First-principles data

CuMnO$_{2}$ [C2/m, no. 12]; G₀W₀@HSE06; minimum direct quasiparticle gap within a single spin channel (G_0W_0, HSE06 starting point): 2.65 eV; CBM exchange splitting (G0W0, HSE06 starting point): 0.00 eV; G₀W₀(HSE06) fundamental gap: 2.07 eV; splitting between majority- and minority-spin valence band edges in HSE06-based G0W0: 0.00 eV
In$_{3}$VO$_{6}$ [R-3, no. 148]; G₀W₀@HSE06; minimum direct quasiparticle gap within a single spin channel (G_0W_0, HSE06 starting point): 2.25 eV; CBM exchange splitting (G0W0, HSE06 starting point): 0.09 eV; G₀W₀(HSE06) fundamental gap: 1.93 eV; splitting between majority- and minority-spin valence band edges in HSE06-based G0W0: 2.34 eV
NiMnF$_{6}$ [R-3, no. 148]; G₀W₀@HSE06; minimum direct quasiparticle gap within a single spin channel (G_0W_0, HSE06 starting point): 5.94 eV; CBM exchange splitting (G0W0, HSE06 starting point): 0.64 eV; G₀W₀(HSE06) fundamental gap: 5.25 eV; splitting between majority- and minority-spin valence band edges in HSE06-based G0W0: 0.74 eV
orthorhombic vanadium(III) phosphate [Cmcm, no. 63]; G₀W₀@HSE06; minimum direct quasiparticle gap within a single spin channel (G_0W_0, HSE06 starting point): 4.29 eV; CBM exchange splitting (G0W0, HSE06 starting point): 0.00 eV; G₀W₀(HSE06) fundamental gap: 4.29 eV; splitting between majority- and minority-spin valence band edges in HSE06-based G0W0: 0.00 eV